First-principles data

With PBEsol on HSE06 geometries, we obtain for C on Si's site next to Ge on Si's site in alpha-quartz SiO2 (space group P3221) (charge -1, spin 1/2, about C1 symmetry, nucleus: O with 1 C at 1.40 Å and 1 Si at 1.62 Å, 4.07 Å from the atom with the most spin) (remark: this charge is never the stable one) a ¹⁷O A_iso of -19.4 MHz, an axial component of the ¹⁷O hyperfine tensor, (A∥ − A_iso)/2 of -3.63 MHz, a ¹⁷O CQ of -9.26 MHz and a net unpaired spin inside the atomic Voronoi polyhedron of 0.022 electrons.